With HSE06, we obtain for AuBiTe2O8 (space group P2) (remark: doubtful: the cell's symmetry or starting geometry may have kept it from a lower structure) a computed band gap of 1.88 eV. Calculations on MgZnNF (space group P3m1) with PBE yield an elastic constant C44 of 39.79 GPa, a Poisson's ratio (Hill average) of 0.338, a longitudinal speed of sound in a polycrystal of 5.830 km/s, a transverse speed of sound in a polycrystal of 2.884 km/s and an elastic Debye temperature of 396.9 K. With SCAN, we obtain for MgAl2CGe (space group P3m1) (remark: doubtful: it includes the strain energy of another functional's geometry) a formation energy of 0.09 eV/atom. With PBE, we obtain for Ga$_{3}$Pb$_{2}$S$_{2}$ (gallium lead sulfide) (space group #166) (remark: doubtful: it includes the strain energy of another functional's geometry) a formation energy of 0.06 eV/atom. Calculations on Ta2Nb3C5 (space group R-3m) with r2SCAN yield a volume of 11.2 Å³/atom. With PBE+D3(BJ), we obtain for W$_{3}$TiS$_{3}$Se$_{5}$ (space group #156) a formation energy of -0.78 eV/atom. With PBEsol, we obtain for MgCdZn$_{2}$Si$_{2}$O$_{8}$ (space group #5) (under biaxial strain of -1.5% in the (010) plane) an electron effective mass of 0.34 m_e. With LAK, we obtain for rock-salt titanium nitride (space group #225) a density of states within about 0.2 eV of the Fermi level of 0.426 states/eV per atom and a mean Fermi velocity of 7.095 10⁵ m/s. Calculations on Al$_{5}$P$_{4}$As (space group #82) (-3% equibiaxial strain in (001), other strain components zero) with PBEsol yield a static dielectric constant of 10.4. Calculations on the Ru-Ni-Ag compound RuNiAg$_{2}$ (space group #123) with PBE yield a magnetic moment of 0.45 μB/atom. Calculations on copper thiophosphate (space group #7) with LDA yield a density of states within about 0.4 eV of the Fermi level of 0.472 states/eV per atom. Calculations on Co$_{3}$Ni$_{2}$Si$_{10}$ (cobalt nickel silicide) (space group #71) (ε_[100] = +2.4%, uniaxial) with PET-OMat-S (machine-learned potential) yield a volume of 13.0 Å³/atom. With PBEsol, we obtain for the Ru-Co-Al compound Ru$_{3}$CoAl$_{6}$ (space group #156) (ε_[1$\bar{1}$00] = +1%, uniaxial) a computed band gap of 0.00 eV. Calculations on K4BeP2 (space group R-3m) with PBE yield a computed smallest direct gap of 1.304 eV. Calculations on MoCrN (space group P4/nmm) with MACE-MPA-0 (machine-learned potential) yield a volume of 10.8 Å³/atom. With PBEsol, we obtain for KCuH$_{2}$O$_{2}$ (space group #5) (under 5 GPa pressure) a volume of 11.2 Å³/atom. With PET-MAD-S 1.6+D3(BJ) (machine-learned potential), we obtain for HfSnS4 (space group P2/m) a lowest optical phonon at the zone centre (negative if imaginary) of 60.93 cm⁻¹. With PET-OMAD-S (machine-learned potential), we obtain for Hf$_{3}$Al$_{3}$C$_{5}$ (hafnium aluminum carbide) (space group #194) (under 5 GPa pressure) a volume of 11.5 Å³/atom. With r2SCAN, we obtain for GeSb2S2Te2 (space group Cm) (at 0.5 GPa) a lattice constant a of 13.28 Å, a lattice constant b of 5.831 Å, a lattice constant c of 11.89 Å, a density of 5.037 g/cm³, a mean distance to the nearest neighbour of 2.557 Å and a shortest distance from S to its first shell of neighbours of 2.329 Å. With PET-OMat-S (machine-learned potential), we obtain for ZnInGaTe$_{4}$ (zinc indium gallium telluride) (space group #5) a lowest optical phonon at the zone centre (negative if imaginary) of 54.25 cm⁻¹. Calculations on InGaAlP$_{3}$ (indium gallium aluminum phosphide) (space group #156) with PET-OMat-S (machine-learned potential) yield a volume of 22.6 Å³/atom. With PBEsol, we obtain for Mg3Al (space group Pm-3m) a density of states within about 0.2 eV of the Fermi level of 0.405 states/eV per atom, a mean Fermi velocity of 10.08 10⁵ m/s, a shear modulus (Hill average) of 24.64 GPa, a Young's modulus (Hill average) of 62.86 GPa, an elastic constant C11 of 73.47 GPa and an elastic constant C12 of 33.19 GPa. Calculations on GeSi$_{6}$ (space group #160) (shear strain of +4.5% between the [11$\bar{2}$0] and [1$\bar{1}$00] directions) with PBE (remark: doubtful: the gap is so narrow that the bands may be crossed or inverted) yield a computed band gap of 0.12 eV. Calculations on Mn$_{3}$Ni$_{3}$AsP$_{2}$ (space group #189) with PET-OMat-S (machine-learned potential) (remark: not the ground state; without LO-TO splitting) yield a highest zone-center phonon of 383 cm-1.